Simulation summary

Q: What does HSE06 on r2SCAN geometries give for an In atom (neighbours O at 2.14, 2.16, 2.25 and 2.27 Å; nearest metal Ga at 3.06 Å; 2.02 Å from the defect) with the most spin in its sphere at an O vacancy with one H 3.7 Å away (charge 0; as H on metal; the missing O was bonded to 2 In and 1 Ga; the metals nearest to the vacant site are In at 2.0 Å, Zn at 2.2 Å, Zn at 2.6 Å, Zn at 2.7 Å and Ga at 2.9 Å) in a-InGaZnO4 obtained at a quenching rate of 270 K ps⁻¹ (remark: a learned potential made the glass; it may ionize in a larger cell)?
A: The integrated s spin density within the atom's PAW sphere is 0.218 electrons, the p-orbital spin population in the atom's PAW sphere is 0.065 electrons and the local d spin magnetization in the PAW sphere is 0.004 electrons.